First-principles data

Q: What does PET-MAD-S 1.6+D3(BJ) (machine-learned potential) give for YScN₂ (No. 12) ((001) biaxial strain, ε = +1%)?
A: The energy relative to the unstrained cell is 3.080 meV/atom and the mean in-plane stress, positive in tension is 3.724 GPa.

Q: What does DFT-PBE give for beta-Ge3N4 (P63/m) (+1.5% biaxial strain in the (0001) plane, other dimensions held) (remark: doubtful: it includes the strain energy of another functional's geometry)?
A: The energy relative to the unstrained cell is -11.35 meV/atom.

Task: estimate the SevenNet-0 (machine-learned potential) result for TiTaNbCo₉ (No. 38) (uniaxially strained by +1% along [100]).
Answer: energy relative to the unstrained cell 0.353 meV/atom and uniaxial stress, positive in tension 0.946 GPa

Q: What does PET-OMat-S (machine-learned potential) give for Ge₅Sn₃ (No. 156) (uniaxially strained by -1.2% along [0001])?
A: The energy relative to the unstrained cell is 1.264 meV/atom and the uniaxial stress, positive in tension is -1.170 GPa.